DFT results

non-crystalline Si–Y–Al–Mg–O–N (27.4 at.% Si, 4.1 at.% Y, 3.7 at.% Al, 2.2 at.% Mg, 50 at.% O and 12.5 at.% N) by r2SCAN+rVV10 (remark: a learned potential made the glass) => density (d) 3.020 g/cm³, tensile modulus 113 GPa, mean cationic coordination number ⟨CN⟩ 4.33, average bond length d_avg 1.809 Å, energy of formation from the elements -2.65 eV per atom
non-crystalline Hf–Zr–Ta–O (12.9 at.% Hf, 12.6 at.% Zr, 6.8 at.% Ta and 67.8 at.% O) by r2SCAN+rVV10 (remark: a learned potential made the glass) => density (d) 7.661 g/cm³, tensile modulus 132 GPa, mean cationic coordination number ⟨CN⟩ 6.37, average bond length d_avg 2.093 Å, energy of formation from the elements -3.54 eV per atom